Cu2ZnGeTe4 (I-42m) was studied in DFT (PBEsol), where its calculated energy gap equals 0.0 eV.